DFT results

Compound & Space group & Case & Theory & Calculated VBM–CBM gap [eV] \\
\hline
GeSb₂Se₂Te₂ & R3m & ultrathin sheet, 1 layer & HSE & 0.9 \\
BiSbSeSTe & Cm & - & HSE06@PBE & 1.1 \\